Simulation summary

NaTaO<sub>3</sub> (space group R-3c, #167), (02-21)-oriented surface; r2SCAN meta-GGA; surface energy 1.28 J/m²
ZnBeSe<sub>2</sub> (space group I-42d, #122); r2SCAN+rVV10; density 4.92 g/cm³; energy above competing phases 8 meV/atom; cohesive energy 3.61 eV/atom
GeWO<sub>4</sub> (space group P-42<sub>1</sub>m, #113); r2SCANh; volume 10.2 Å³ per atom
Si<sub>3</sub>H<sub>4</sub> (space group P3, #143); G₀W₀@r2SCAN; least direct gap by G0W0 from r2SCAN 3.35 eV; excess of the least direct gap over the band gap by G0W0 from r2SCAN 0.11 eV
LaAuSn (space group F-43m, #216), temperature: 300; Boltzmann equation in r2SCAN; mean lattice thermal conductivity in r2SCAN at 300 K 2.41 W/(m K); lattice thermal conductivity in its worst direction at 300 K by the Boltzmann equation in r2SCAN 2.41 W/(m K); ratio of the best direction's lattice thermal conductivity to the worst's at 300 K by the Boltzmann equation in r2SCAN 1.00; mean width of the phonons, as a share of their frequency, at 300 K by the Boltzmann equation in r2SCAN 2.40 %; share of the lattice thermal conductivity that is tunnelling between modes at 300 K by the Boltzmann equation in r2SCAN 2.00 %
ZrTi<sub>3</sub>N<sub>3</sub> (space group C2/m, #12), (101)-oriented surface; r2SCAN meta-GGA; surface energy 1.92 J/m²
Au2Hg (space group Immm), (110) surface; r2SCAN+rVV10; surface energy 0.88 J/m²
WSiP<sub>3</sub> (space group R-3m, #166); rev-vdW-DF2; net moment 0.00 μB per atom